DFT results

compound	space group	functional	result
rhombohedral Y<sub>2</sub>FeRu<sub>3</sub>	R-3m	r²SCAN	magnetic moment 0.34 μB per atom
BaPd2SnS4	I-42m	r²SCAN	field gradient Vzz (S) -14.5 ×10²¹ V/m²; field gradient's asymmetry (S) 0.42; quadrupole coupling size (S) 24.3 MHz; highest NQR line (S) 12.5 MHz
triclinic C<sub>16</sub>H<sub>28</sub>Cl<sub>2</sub>F<sub>6</sub>P<sub>2</sub>Pd	P-1	r2SCAN+rVV10	electron effective mass 14.00 electron masses
Tb4Mg3Co2	P2/m	r²SCAN	shear modulus 24.5 GPa; Young's modulus 62.5 GPa; Poisson ratio 0.28; density 6.32 g/cm³; hydrostatic bulk modulus 46.2 GPa; universal anisotropy index 0.85